| Formula | Symmetry | Case | Method | Result |
|---|---|---|---|---|
| ZnCdO2 | R3m | +1.5% (10-10) biaxial strain | PBE | lowest optical phonon at the zone centre (negative if imaginary) 62.91 cm⁻¹ |
| Re2YSiC | Cmcm | +2.4% shear, axes [010] and [001] | PBE | density of states within about 0.2 eV of the Fermi level 0.416 states/eV per atom |